Calculated properties

Q: What does r2SCAN+SOC give for SrCaPd₂CuGe₃ (P1)?
A: The electronic DOS in a window of about ±0.4 eV centered on the Fermi energy is 0.507 states/eV per atom.

Q: What does GGA-PBEsol give for the niobium copper telluride Nb₄CuTe₈ (F4̄3m)?
A: The electronic DOS in a window of about ±0.4 eV centered on the Fermi energy is 0.795 states/eV per atom, the GH is 23.94 GPa, the E_VRH is 64.44 GPa, the elastic modulus C11 is 100.1 GPa, the elastic modulus C12 is 54.56 GPa and the elastic modulus C44 is 24.75 GPa.

Q: What does GGA-PBEsol give for ReNiSn intermetallic (P4̄3m) (under an applied pressure of 10 GPa)?
A: The electronic DOS in a window of about ±0.4 eV centered on the Fermi energy is 0.940 states/eV per atom and the largest on-site spin moment is 0.003 μB.

Task: estimate the BEEF-vdW result for Mo₄Rh₈Co₃Ru intermetallic (Cm).
Answer: electronic DOS in a window of about ±0.4 eV centered on the Fermi energy 0.815 states/eV per atom, spin polarization P close to the Fermi level -1.91 % and largest on-site spin moment 1.127 μB

Task: estimate the GGA-PBEsol result for Ta₈Ru₃Zn intermetallic (P4/mmm) (under an applied pressure of 12 GPa).
Answer: electronic DOS in a window of about ±0.4 eV centered on the Fermi energy 0.694 states/eV per atom

Q: What does r²SCAN give for Al3Ga4N4As3 (Imm2)?
A: The electronic DOS in a window of about ±0.4 eV centered on the Fermi energy is 0.084 states/eV per atom.

Task: estimate the r2SCAN+rVV10+SOC result for Pt9AuSn2 (P4/mmm) (+3% biaxial strain in the (001) plane).
Answer: electronic DOS in a window of about ±0.4 eV centered on the Fermi energy 0.748 states/eV per atom

Q: What does GGA-PBEsol give for CrGaBr₂F (P4/mmm) (FM ordering)?
A: The electronic DOS in a window of about ±0.4 eV centered on the Fermi energy is 0.174 states/eV per atom, the spin polarization P close to the Fermi level is 91.84 % and the largest on-site spin moment is 3.602 μB.